| formula | symmetry | system | method | remark | theoretical minimum direct band gap [eV] | measured |
|---|---|---|---|---|---|---|
| TiSc2SrO6 | P-3m1, no. 164 | - | HSE06 hybrid DFT | - | 3.506 | - |
| monoclinic zirconium molybdate | C2/c, no. 15 | uniaxially strained by -1.6% along [010] | HSE06 hybrid DFT | - | 4.439 | - |
| ZrCdK2O4 | I-4, no. 82 | same cell size and shape as K2CdTiO4 | r2SCAN+D3(BJ)-ATM | - | 3.922 | - |
| Sc2Se3 | Pnma | +1.5% biaxial strain in the (001) plane | DFT (PBEsol) | doubtful: the gap is so narrow that the bands may be crossed or inverted | 0.030 | unstrained Sc2Se3 (Fddd): band gap 2.13 eV |